According to r2SCAN+rVV10, a surface Al atom (bonded to 6 Ni and 4 Al, and to N of the adsorbate; 0.1 Å above the adsorbate-free surface's top heavy atom) beside intact adsorbed NO on bare NiAl (110) substrate (adsorbate coverage of 1.08 per nm²) has a shortest Al–Ni bond length of 2.42 Å, a longest Al–Ni bond length of 2.70 Å, an Al-Al bond length (min) of 2.93 Å, an upper end of the Al–Al bond-length range of 2.96 Å and a substrate–adsorbate bond distance d(Al–N) of 1.93 Å.